Calculated properties

| Compound | Space group | System | Functional | Remark | Result | measured |
|---|---|---|---|---|---|---|
| monoclinic Mg2Hg4SeS5 | No. 8 | - | HSE06 | - | average distance d_avg from S to the 4 nearest atoms 2.533 Å; average distance d_avg from Se to the 4 nearest atoms 2.614 Å | - |
| Rb2Li2SrP2 | R-3m | - | MACE-MPA-0 (machine-learned potential) | - | heat of formation -0.59 eV/atom | - |
| orthorhombic B2S3 | No. 36 | -0.5% axial strain in the [100] direction | LDA | - | computed Eg 1.68 eV | unstrained B2S3 (phase not stated): band gap = 3.7 eV |
| tetragonal Zr2TiZn | No. 131 | - | PBEsol | - | computed Eg 0.00 eV | - |
| tetragonal HfTa3Ga4Sb4 | No. 107 | - | r2SCAN | - | DOS within ~0.4 eV of EF 0.485 states/eV per atom | - |
| monoclinic LuDyO4 | No. 8 | - | PBEsol | - | heat of formation -2.96 eV/atom | - |
| Tl3BiS4 | I4/mmm | - | PBEsol | - | lowest optical phonon frequency at Γ (imaginary shown as negative) 29.74 cm⁻¹ | - |
| tetragonal PbSi4C5 | No. 82 | - | PBEsol | - | bulk modulus B 194 GPa | - |
| rhombohedral ordered Ga0.375Al0.625As | No. 160 | - | PBEsol | - | heat of formation -0.39 eV/atom | - |
| tetragonal KAlSe2 | No. 140 | - | r2SCAN | - | heat of formation -1.32 eV/atom | - |
| orthorhombic Ge2Sn2SSe3 | No. 25 | - | MACE-MPA-0 (machine-learned potential) | without LO-TO splitting | highest phonon wavenumber at q = 0 (without LO–TO splitting) 202 cm⁻¹ | - |
| AlGa3S2Se4 | Cm | - | r2SCAN | - | density 3.710 g/cm^3; mean nearest-neighbour (NN) spacing 2.301 Å; lattice parameter a 13.24 Å; cell parameter along the b axis 7.013 Å; c-axis length 6.987 Å; conventional unit-cell parameter β 121.8 ° | - |
| orthorhombic Sc3GeSe2 | No. 71 | +1.5% axial strain in the [100] direction | r2SCAN | without LO-TO splitting | highest phonon wavenumber at q = 0 (without LO–TO splitting) 250 cm⁻¹ | - |
| trigonal Sr3SSe2 | No. 164 | - | vdW-DF3-opt2 | - | heat of formation -2.22 eV/atom | - |
| Hg4SeTe3 | R3m | - | PBEsol | - | lowest optical phonon frequency at Γ (imaginary shown as negative) 17.36 cm⁻¹; average lattice thermal conductivity at room temperature 1.200 W/m-K; lattice thermal conductivity perpendicular to the c axis at room temperature 1.284 W/m-K; lattice thermal conductivity (κxx + κyy + κzz)/3 at room temperature with one isotope per element 1.202 W/m-K | - |
| In2AlP2As | I-4m2 | +0.8% biaxial strain in the (001) plane | r2SCAN | - | atomic volume 24.8 Å³/atom | - |